Simulation summary

Within PBE0@PBE, niobium pentoxide (I4/mmm) is found to have a calculated band gap of 3.6 eV. In experiments on Nb2O5 (phase not stated), the band gap is 3.4 eV (n-type).
Within DFT-LDA, Sc4AlGaN6 (C2/m) is found to have a calculated band gap of 0.5 eV.
In2Ga3Al3N8 (Pm) (-1% equibiaxial strain in (100)) was studied in PBE0@PBE, where its calculated band gap equals 3.3 eV.
Within PW91, GaAlS3 (C2/m) is found to have a calculated band gap of 1.2 eV.
Ru4IrCu3Al6 (Amm2) (shear strain of +3% between the [001] and [010] directions) was studied in GGA-PBEsol, where its calculated band gap equals 0.0 eV.
Within HSE06@PBE, KLiH2Te2 (Pm) is found to have a calculated band gap of 3.1 eV.
2H-aluminum nitride (uniaxial strain ε = -1% along [0001]) was studied in GGA-PBEsol, where its calculated band gap equals 4.1 eV. Experimentally, unstrained AlN (adamantine, P63mc) has a band gap of 6.2 eV (300 K).
BiSbTe3 (Pmc21) was studied in HSE06@PBE, where its calculated band gap equals 0.7 eV.
Sn3As2 (Pn-3m) was studied in GGA-PBE, where its calculated band gap equals 0.0 eV.
Mg4Cd3O7 (R-3m) (constrained to the Mg4Zn3O7 lattice) was studied in GGA-PBE, where its calculated band gap equals 1.1 eV.
SnHfO2S (P4/mmm) (at 6 GPa) was studied in HSE06@PBE, where its calculated band gap equals 1.1 eV.
Within DFT-LDA, a two-dimensional (2D) nanosheet of BiAs5Se2Te7 (constrained to the BiSb5Se2Te7 lattice) is found to have a calculated band gap of 0.2 eV.
Within HSE06 hybrid DFT, LiBeP (P4/nmm) is found to have a calculated band gap of 1.8 eV.
2H-WTe2 (P63/mmc) was studied in HSE06@PBE, where its calculated band gap equals 1.2 eV. When WTe2 (1T', 6-layer polytype) is measured, the band gap is 0.06 eV (quantum spin Hall monolayer on bilayer graphene/6H-SiC, scanning tunneling spectroscopy).
Within r2SCAN meta-GGA, Cd2SSe (P-4m2) (+3% biaxial strain in the (001) plane) is found to have a calculated band gap of 1.1 eV.
WMoS3Se (P3m1) was studied in PBEsol0, where its calculated band gap equals 1.9 eV.
BaMgSe2 (R-3m) (under an applied pressure of 2 GPa) was studied in DFT-LDA, where its calculated band gap equals 1.6 eV.
Within HSE06@PBE, Zn2PI (R3m) is found to have a calculated band gap of 1.8 eV.
Hf2TiTaN4 (P2/m) was studied in GGA-PBEsol, where its calculated band gap equals 0.0 eV.
Ba2TiSnO6 (Fm-3m) was studied in PBE0, where its calculated band gap equals 5.3 eV.
Within MS2, IrNiGeSi (Pmc21) (uniaxially strained by +3.6% along [001], zero transverse strain) is found to have a calculated band gap of 0.0 eV.
SnGeSeTe (Pmc21) (+2% equibiaxial strain in (100)) was studied in GW (G₀W₀@PBE), where its calculated band gap equals 0.6 eV.
Within DFT-LDA, BiSc2InN4 (P4/mmm) is found to have a calculated band gap of 0.0 eV.
SnHfO3 (I4/m) was studied in HSE06@PBE, where its calculated band gap equals 2.4 eV.